- gas-phase ligand-exchange reaction TaF5 + SiCl(CH3)3 → TaClF4 + SiF(CH3)3: ωB97M-V//ωB97X-D3(BJ) (remark: not checked against measurements) enthalpy of reaction at 298 K -7.4 kJ/mol, ΔGr at 1 bar and 100 °C -10.7 kJ/mol, ΔGr at 1 bar and 200 °C -11.4 kJ/mol, ΔGr at 1 bar and 300 °C -12.1 kJ/mol, ΔGr at 1 bar and 400 °C -12.8 kJ/mol
- gas-phase ligand-exchange reaction SiBr(CH3)3 + Al(CH3)3 → Si(CH3)4 + Al(CH3)2Br: ωB97M-V//ωB97X-D3(BJ) (remark: not checked against measurements) enthalpy of reaction at 298 K -62.3 kJ/mol, ΔGr at 1 bar and 100 °C -58.1 kJ/mol, ΔGr at 1 bar and 200 °C -57.3 kJ/mol, ΔGr at 1 bar and 300 °C -56.5 kJ/mol, ΔGr at 1 bar and 400 °C -55.7 kJ/mol
- gas-phase Pt(CH3)2(cod) + GeH4 oxidative addition yielding PtH(GeH3)(CH3)2(cod), cod: 1,5-cyclooctadiene: PW6B95-D3(BJ)//ωB97X-D3(BJ) (remark: the same calculation in ωB97M-V missed its lab check on transition metals' reaction enthalpies; the path may end in a higher isomer of the product) enthalpy of reaction at 298 K 21.4 kJ/mol
- gas-phase ligand exchange Cu(iPr-amd) + SiH(CH3)3 → CuH + Si(CH3)3(N(C(CH3)(NCH(CH3)2))(CH(CH3)2)), iPr-amd: N,N'-diisopropylacetamidinate: PBE0-D3(BJ)//ωB97X-D3(BJ) (remark: not checked against measurements) enthalpy of reaction at 298 K 15.3 kJ/mol